[GGA-PBEsol] Ru in P63/mmc, (10-12) surface, unreconstructed, terrace ending in a close pair of planes, vicinal to (10-11), lowest-energy edge termination in PBEsol, whose least coordinated atom is Ru with 7 neighbours (remark: not checked against measurements): work function = 4.69 eV; vs experimental value: Ru (hexagonal close packed, P63/mmc): work function = 4.71 eV
[r2SCAN+rVV10//rev-vdW-DF2] elementary step cyclo[CCHCHCHCHCH]* + O* -> cyclo[CCCHCHCHCH]* + OH* on the Mo(110) surface (remark: the same calculation in rev-vdW-DF2 missed its lab check): Ea relative to separately adsorbed reactants = 1.69 eV
[r2SCAN+rVV10] bulk rock-salt TiN, stress-free (remark: not checked against measurements): lattice constant a = 4.222 Å
[rev-vdW-DF2//r2SCAN+rVV10] bare cobalt(0001), reaction Zr(NMe2)4 → Zr(NMe2)3* + NMe2* (Zr(NMe2)4 = tetrakis(dimethylamido)zirconium), 0.84 nm² supercell (remark: not checked against measurements): reaction energy from the separated reactants to the adsorbed products = -2.14 eV
[PBE0-D3(BJ)] the gas-phase reaction TaI5 + H2O → TaI4(OH) + HI: magnitude of the imaginary frequency at the transition state = 667 cm-1, O-H distance of the breaking bond at the TS = 1.439 angstrom, Ta-I distance of the breaking bond at the TS = 3.299 angstrom, I-H distance of the forming bond at the TS = 1.753 angstrom, Ta-O distance of the forming bond at the TS = 2.006 angstrom
[PW6B95-D3(BJ)//ωB97X-D3(BJ)] intermediate of the gas-phase reaction SiCl(CH3)3 + Si(CH3)(OSiH3)3 → Si(CH3)4 + SiCl(OSiH3)3, singlet, whose only reacting bonds are the old Si-C and the new Si-C; second reactant: a molecular model of a methyl; surface modeled: a low-k organosilicate (remark: not checked against measurements): 298 K enthalpy referenced to the isolated reactants = 189.8 kJ mol⁻¹
[r2SCAN + T-matrix and Boltzmann transport] diamond cubic Si in Fd-3m, Li on Si's site, charge -1, 2 unpaired electrons, no free-carrier scattering, 1e20 defects/cm³ (remark: this method missed its lab check on dopants that give free carriers; leaves out scattering by the defect's spin or reorientation; rough, as its electronic state depends on the k-points; rough, as an atom is too loosely held to be harmonic): drop in κ_lat at T = 300 K = 73 %, additional thermal resistivity at 300 K = 17 m K/kW
[r²SCAN] P21/c monoclinic ZrO2 with 6.25% Al and 3.12% Ce cation-site substitution and 1.56% compensating O-site vacancies, σ = 0, single SQS configuration, Zr29Al2CeO63 (remark: not checked against measurements): theoretical band gap (counting any defect levels) = 2.32 eV
[PBEsol on r2SCAN+rVV10 geometries] substrate-free Hf0.5Zr0.5O2 film 8 cation layers thick, cut parallel to the (112) plane of the tetragonal P42/nmc crystal, uncapped, strained -3% along both in-plane axes, Hf and Zr each occupying every other cation plane, face indexed on a 3.6 × 3.6 × 5.2 Å lattice (remark: not checked against measurements): E_rel of the parent bulk at equal strain (ref. unstrained bulk m-phase, P21/c) = 161.5 meV per cation
[ωB97M-V//ωB97X-D3(BJ)] gaseous RuCp(CO)⁻, triplet, anion of: carbonyl(cyclopentadienyl)ruthenium (remark: the singlet is spin-contaminated, so the true gap is probably about twice this): electronic energy of the singlet state with respect to the triplet state = 0.18 eV
[optB88-vdW on rev-vdW-DF2 geometries] HfO2(-111) (monoclinic, clean surface), ordered monolayer of the thiol C7H8S (R-SH → RS* + H*, R = benzyl, H* on a surface anion), surface density 4.58 molecules per nm², 2 in each cell (remark: this kind of calculation missed its lab check; such changes were mostly too negative; protons moved, so the layer isn't quite the equation's product): surface-dipole contribution to the work function change on coating (vacuum-level step, no band bending) = -0.82 eV
[GGA-PBEsol] polar o-Hf0.5Zr0.5O2 with 3.12% of the cations replaced by C, σ = 0, single SQS configuration, Zr16Hf15CO64 (remark: not checked against measurements): polycrystalline bulk modulus in the Hill approximation = 205 GPa, polycrystalline shear modulus in the Hill approximation = 100 GPa
[rev-vdW-DF2 with HSE06 band edges] CuAu-ordered GaAlAs2 in P-4m2, Cr on Al's site, an ordered alloy, with the pure elements as reservoirs (remark: not checked against measurements): energy of defect formation with the Fermi level at the gap centre = 2.19 eV, ground-state defect charge for EF − EV = Eg/2 = 0.00 e
[r²SCAN] CaRh2Ge2 in I4/mmm, no. 139 (remark: not checked against measurements): a-axis Drude plasma energy squared = 14.6 eV², square of the intraband plasma energy along the c axis = 27.6 eV²
[HSE] α-calcium, after r2SCAN structural relaxation: average Fermi velocity = 6.99 ×10⁵ m/s
[ωB97M-V//ωB97X-D3(BJ)] the gas-phase dissociation YFCl2⁻ → YCl2⁻ + F (remark: not checked against measurements): dissociation energy at 0 K = 6.50 eV
[ωB97M-V//ωB97X-D3(BJ)] gas-phase dissociative ionization e⁻ + MoCl2(PMe3) → MoCl2 + PMe3⁺ + 2 e⁻ (remark: not checked against measurements): thermochemical threshold at 0 K = 9.57 eV
[ωB97X-D3(BJ)] gaseous HfCp2F⁺, singlet, cation of: bis(cyclopentadienyl)fluorohafnium: ZPE correction = 4.702 eV
[rev-vdW-DF2//r2SCAN+rVV10] bare C54-TiSi2(001), reaction MoO2Cl2 → MoO2Cl* + Cl* at a full inhibitor layer of aniline (bound by aniline → C6H6N* + H*; 4.5 per nm²), 1.57 nm² cell (remark: not checked against measurements; other bonds change too; the slab has a lower form): reaction energy from the separated reactants to the adsorbed products = -0.72 eV
[LC-ωPBE-D3(BJ)/SMD//B3LYP-D4 with no outer waters] the aqueous equilibrium [MoO3(OH)]⁻ + C9H7NO ⇌ [MoO3(C9H6NO)(H2O)]⁻, ligand, in any protonation state: 8-hydroxyquinolinate (remark: not checked against measurements, and ωB97M-V/SMD's mean absolute error on binding constants is 8.1 log units): decadic logarithm of Keq at 25 °C = -1.2
[RPBE//rev-vdW-DF2] cyclo[CH2CH2CHCHCH] adsorbed on Al-terminated RuAl(100) (remark: the same calculation in rev-vdW-DF2 missed its lab check): formation energy referenced to gas-phase CH4 and H2 = 5.60 eV
[LAK on r2SCAN geometries] underdense amorphous InGaZnO4 of density 5.53 g/cm³, Zn atom (bonded to 4 O; 3.32 Å from the defect) at an O vacancy holding two H (charge 0; as two H on metals; the missing O was bonded to 1 Ga and 2 Zn; nearest metals Zn at 1.7 Å, Ga at 2.2 Å, Zn at 2.6 Å, Zn at 3.3 Å and Ga at 3.7 Å) (remark: such values missed their lab check; a learned potential made the glass; includes a lasting rearrangement of the glass): nuclear quadrupole coupling constant C_Q of ⁶⁷Zn = 28.5 MHz
[r2SCAN + Landauer transport] O impurity in the coherent twin boundary (Σ3 [1-10](111) symmetric tilt) of FCC Rh, interstitial, 3.2 solute atoms/nm² (remark: this method missed its lab check on pure metals' clean boundaries; the solute hardly binds there; the solute's site lies off the boundary plane; may not be converged): segregation-induced change in GB specific resistance = 0.213 fΩ m², specific resistance = 0.287 fΩ m², mean probability of electron backscattering at the interface = 38.8 %, area-normalised Landauer conductance, G/A = 1.354 ×10¹⁵ S/m²
[scalar-relativistic r2SCAN] isolated system of one neutral neon atom and one neutral krypton atom, lowest electronic state found, unrestricted calculation: total spin squared ⟨S²⟩ at an interatomic distance of 0.15 Å = 2.00, total spin squared ⟨S²⟩ at an interatomic distance of 0.2 Å = 2.00, total spin squared ⟨S²⟩ at an interatomic distance of 0.25 Å = 2.00, total spin squared ⟨S²⟩ at an interatomic distance of 0.3 Å = 2.00, total spin squared ⟨S²⟩ at an interatomic distance of 0.35 Å = 0.00, total spin squared ⟨S²⟩ at an interatomic distance of 0.4 Å = 0.00